{"formula": "intermetallic HfPd₂Au₆", "sg": "No. 12", "xc": "DFT (r2SCAN)", "real part ε1 of the complex permittivity for 633 nm light": -0.57, "optical dielectric constant (imaginary part, 633 nm)": 19}
{"formula": "ScHfPTe", "sg": "No. 160", "xc": "DFT (r2SCAN)", "real part ε1 of the complex permittivity for 633 nm light": 2.4, "optical dielectric constant (imaginary part, 633 nm)": 11}
{"formula": "HfZr3Sn2N2", "sg": "P3m1", "xc": "DFT (r2SCAN)", "real part ε1 of the complex permittivity for 633 nm light": 2.9, "optical dielectric constant (imaginary part, 633 nm)": 18}
{"formula": "intermetallic Mg₂CuGa₃", "sg": "No. 25", "xc": "DFT (r2SCAN)", "real part ε1 of the complex permittivity for 633 nm light": 5.1, "optical dielectric constant (imaginary part, 633 nm)": 38}
{"formula": "strontium rhodium silicide (Sr₂RhSi)", "sg": "No. 38", "xc": "DFT (r2SCAN)", "real part ε1 of the complex permittivity for 633 nm light": -3.4, "optical dielectric constant (imaginary part, 633 nm)": 13}
{"formula": "magnesium platinum copper boride (Mg₂Pt₅CuB₂)", "sg": "No. 127", "xc": "DFT (r2SCAN)", "real part ε1 of the complex permittivity for 633 nm light": -2.2, "optical dielectric constant (imaginary part, 633 nm)": 20}
{"formula": "TiAl12", "sg": "Im-3", "xc": "DFT (r2SCAN)", "real part ε1 of the complex permittivity for 633 nm light": -22, "optical dielectric constant (imaginary part, 633 nm)": 40}
{"formula": "intermetallic Zr₂RhAl", "sg": "No. 38", "xc": "DFT (r2SCAN)", "real part ε1 of the complex permittivity for 633 nm light": -5.8, "optical dielectric constant (imaginary part, 633 nm)": 24}
{"formula": "barium lanthanum magnesium selenide (Ba₃La₃MgSe₈)", "sg": "No. 166", "xc": "r2SCAN+rVV10", "real part ε1 of the complex permittivity for 633 nm light": 4.9, "optical dielectric constant (imaginary part, 633 nm)": 0.92}
{"formula": "intermetallic SrIrIn₃", "sg": "No. 11", "xc": "DFT (r2SCAN)", "real part ε1 of the complex permittivity for 633 nm light": -4.1, "optical dielectric constant (imaginary part, 633 nm)": 14}
{"formula": "SrMgAu2Sn", "sg": "I-4m2", "xc": "DFT (r2SCAN)", "real part ε1 of the complex permittivity for 633 nm light": -7.8, "optical dielectric constant (imaginary part, 633 nm)": 20}
{"formula": "intermetallic Pt₃Cu₄", "sg": "No. 44", "xc": "DFT (r2SCAN)", "real part ε1 of the complex permittivity for 633 nm light": -12, "optical dielectric constant (imaginary part, 633 nm)": 19}